DFT results

Q: What does DFT-PBEsol give for ScAuAl [P-62c, #190]?
A: The ΔH_f is -0.8 eV per atom.

Q: What does DFT-HSE06 give for a SrCuBiS3(010) slab [P21/m, #11] (film 3.9 angstroms in thickness)?
A: The calculated E_g is 2.4 eV.

Task: estimate the DFT-r2SCAN result for a neutral vacancy on the tin sublattice in AgCuHgSnTe4 [I-4, #82] (32 atoms per supercell) (remark: doubtful: the moment doesn't fit the electron count, so bands are partly filled on this k-mesh).
Answer: total spin moment per cell 0.752 Bohr magnetons and maximum local spin moment 0.072 Bohr magnetons

Q: What does r²SCAN+SOC give for a Mg5Au3(100) slab [I4/mcm, #140] (film 10.6 angstroms in thickness)?
A: The electronic density of states near the Fermi level (within about 0.2 eV) is 0.366 states/eV per atom.

Q: What does r²SCAN+D3(BJ) give for a neutral F interstitial in NaO [Cmce] (32-atom cell)?
A: The total spin moment per cell is 1 Bohr magnetons and the maximum local spin moment is 0.119 Bohr magnetons.

Task: estimate the r²SCAN+rVV10 result for nitrogen at the oxygen position in a sheet of SnO (x_N = 25%).
Answer: electronic density of states near the Fermi level (within about 0.4 eV) 0.421 states/eV per atom

Task: estimate the DFT-PBEsol result for the (100) surface of MgPd5Zn2 [I4/mmm] (10.2 Å film).
Answer: γ_surf 1.6 J m⁻²

Q: What does DFT-HSE06 give for Yb3Cu4Si4 [C2/m]?
A: The electronic density of states near the Fermi level (within about 0.4 eV) is 0.524 states/eV per atom.